DFT results

monoclinic Y2NICl2 in C2/m by HSE06 => computed least direct gap 2.89 eV, computed band gap with spin-orbit coupling 2.74 eV
hexagonal ScRh3Ge2 in P63/mmc by r2SCAN => shear modulus 69 GPa, Young's modulus 184 GPa
monoclinic Pb2Mn3O8 in C2/m by HSE06 => computed least direct gap 2.54 eV
tetragonal BaAu2Zn2 in P4/nmm by r2SCAN+rVV10 => bulk modulus 70 GPa
La7HoAg8O16 in P-1 by r2SCANh (remark: 4f moments left out) => magnetic moment 0.0 μB per atom
stannite Ag2ZnSnS4 by an optimally tuned hybrid (PBE-based, with a spin-orbit correction) => computed excess of the least direct gap over the band gap, by the optimally tuned hybrid 0.00 eV
Al2Se3 in P-3m1 by r2SCAN+rVV10 => formation energy -0.9 eV per atom; vs lab value: Al2Se3 (hexagonal): formation enthalpy -567 kJ/mol (298.15 K)
monoclinic KV3O7(001) surface in C2/m by r2SCAN => surface energy 0.4 J/m²